- W (110), bare, reaction MoO2(acac)2 → MoO(acac)2* + O* (MoO2(acac)2 = bis(acetylacetonato)dioxomolybdenum) at a full inhibitor layer of (dimethylamino)trimethylsilane (bound by SiMe3(NMe2) → SiC5H14N* + ½ H2; 2.0 per nm²), 1.48 nm² supercell: r2SCAN+rVV10 (remark: the inhibitors move aside, over an unknown barrier) reacting Mo-O distance at the transition state 2.74 Å, reacting O-W distance at the transition state 2.13 Å
- amorphous WO3 surface bearing 4.1 OH groups per square nanometer, a model of the native oxide on W metal, reaction MoCl5 → MoCl4* + Cl* at a full inhibitor layer of 3-hexyne (bound by hexyne + H* → C6H11*; 2.7 per nm²), less one molecule per cell,, 1.46 nm² supercell: r2SCAN+rVV10 (remark: one patch of a glass that a learned potential made) reacting Mo-O distance at the transition state 2.86 Å, reacting Cl-W distance at the transition state 4.99 Å, reacting Mo-Cl distance at the transition state 2.30 Å, reacting O-W distance at the transition state 1.72 Å